Simulation summary

* rhombohedral indium gallium zinc oxide (InGaZnO4) (space group R3m, no. 160), neutral In monovacancy, 28-atom cell: GGA-PBEsol total magnetization of the cell 3 μB, largest on-site spin moment 0.442 μB
* wurtzite carborundum: PBEsol+D3(BJ) computed direct gap Eg,dir 3.813 eV [experiment: SiC (3C, F-43m): smallest direct gap 6.0 eV (298 K)]
* monoclinic ordered Cd0.75Hg0.25Te0.75S0.25 (space group Cm, no. 8): GGA-PBEsol energy relative to the composition-weighted average of Cd3HgTe4 and Cd3HgS4 in their Cm forms 28.98 meV per atom
* t-hafnium dioxide(100) slab, 10.8 Å film: DFT-LDA (remark: doubtful: the cells may differ in a second way, such as a distortion that only some of them made, so their differences needn't come from the stated change) ionization potential 5.98 eV
* hexagonal MoZrTe4 (space group P-6m2, no. 187), Br at the Te position (next to 3 Mo), 25% Br: DFT-LDA (remark: doubtful) density of states within about 0.4 eV of the Fermi energy 0.947 states/eV per atom
* orthorhombic Zn2MgO3 (space group Pmm2, no. 25), neutral Zn monovacancy (site 1 of 3), 24-atom cell: LAK total magnetization of the cell 2 μB, largest on-site spin moment 0.378 μB
* RbBr (space group Pm-3m): DFT-LDA cell length a 3.972 Å, calculated density 4.381 g/cc, average nearest-neighbor distance ⟨dNN⟩ 3.440 Å, closest atom–atom distance 3.440 Å [experiment: RbBr (Fm-3m): density 3.35 g/cm³ (single crystal, 300 K)]
* monoclinic ordered Ge2.5Si0.5N4 (space group Pm, no. 6): GGA-PBE cell length a 8.034 Å, cell length b 3.079 Å, lattice parameter c 8.048 Å
* monoclinic ordered Sb2Te2.5Se0.5(010) slab (space group Cm, no. 8), 4.2 Å film: DFT-LDA (remark: doubtful: it includes the strain energy of another functional's geometry) surface energy per unit area 0.41 J/m^2
* monoclinic ordered In0.75Ga0.25Se (space group Pm, no. 6): PBE0@PBE computed direct gap Eg,dir 1.606 eV
* trigonal Al2NP (space group P3m1, no. 156), Hg at the Al position (3-fold site), 1 in 18: GGA-PBE energy of substitution 2.01 eV
* orthorhombic IrCaS3 (space group Cmcm, no. 63): GGA-PBE formation energy from the elements -0.90 eV per atom
* monoclinic ordered In0.5Ga0.5Se (space group P2/m, no. 10): GGA-PBE formation energy from the elements -0.40 eV per atom
* monoclinic Sn2Pb3SeSTe3 (space group C2, no. 5): GGA-PBEsol computed energy band gap 0.00 eV
* half-Heusler NiLuSb(110) slab, 4.4 Å film: HSE06 hybrid DFT computed energy band gap 0.63 eV
* WCr2Si6 (space group C222): GGA-PBEsol elastic-constant Debye temperature TD 687.7 K
* Bi3YO4Cl4, isolated sheet: RPBE (remark: doubtful) electron affinity χ 3.81 eV
* Al3AsSb2 (space group P3m1), (11-20) surface, 6.4 Å film: GGA-PBE (remark: doubtful: it includes the strain energy of another functional's geometry) surface energy per unit area 0.61 J/m^2
* NbWSe3Te (space group P3m1), neutral Nb vacancy, 24-atom cell: DFT-LDA density of states within about 0.4 eV of the Fermi energy 0.354 states/eV per atom
* D0a Ni3Nb, Ta at the Nb position, 1 in 8: r2SCAN meta-GGA density of states within about 0.4 eV of the Fermi energy 0.614 states/eV per atom
* W2Mo2STe7 (space group Pm), sheet, 1 layer: optB88-vdW (remark: doubtful: it includes the strain energy of another functional's geometry) formation energy from the elements -0.12 eV per atom
* PtSnS4, isolated sheet: WC computed energy band gap 1.21 eV
* orthorhombic NiCo3Si8 (space group Pmmm, no. 47): GGA-PBE cell length a 3.807 Å, cell length b 5.377 Å, lattice parameter c 7.565 Å
* L12 GaFe3(111) slab, 6.2 Å film: r²SCAN+rVV10 total magnetic moment per atom 1.92 Bohr magnetons per atom